{"compound": "AsSe2", "space_group": "P-3m1", "method": "r²SCAN, for the best-conducting or the mean polarisation", "remark": "above a zero of ε1 at 0.81 eV that is too damped to count", "lowest plasmon energy (best-conducting or mean polarization) [eV]": 8.12}